The reaction BuNH2 → C4H10N* + H* (by C-H scission, with the H going to the surface's N; BuNH2 = butylamine) on clean TiN (100) facet (surface cell area 1.16 nm²) was studied in r2SCAN+rVV10, where its Bader charge of the reacting Ti atom at the transition state equals 1.86 e, its Bader charge of the reacting N atom at the transition state equals -1.72 e, its Bader charge of the reacting C atom at the transition state equals -0.31 e and its Bader charge of the reacting H atom at the transition state equals 0.34 e.
Within r2SCAN+rVV10, the reaction C4H12NSi* + H2O → C4H13NOSi + H* at a full inhibitor layer of bis(dimethylamino)dimethylsilane (bound by SiMe2(NMe2)2 + H* → SiC4H12N* + C2H7N; 2.0 per nm²) on a-TiO2 (4.1 OH/nm²) (surface cell area 1.46 nm²) (remark: one patch of a glass that a learned potential made) is found to have a Bader charge of the reacting Ti atom at the transition state of 2.34 e, a Bader charge of the reacting Si atom at the transition state of 3.07 e, a Bader charge of the reacting N atom at the transition state of -1.49 e and a Bader charge of the reacting H atom at the transition state of 0.63 e.
Within r2SCAN+rVV10, the reaction Ru(acac)2(CO)2 → Ru(acac)(CO)2* + acac* (with further changes of bonds; Ru(acac)2(CO)2 = bis(acetylacetonato)dicarbonylruthenium) on clean (001) surface of C54-TiSi2 (surface cell area 1.57 nm²) (remark: crowded by its periodic images; other bonds change too; the slab has a lower form) is found to have a Bader charge of the reacting Ti atom at the transition state of 1.43 e and a Bader charge of the reacting Ru atom at the transition state of 0.85 e.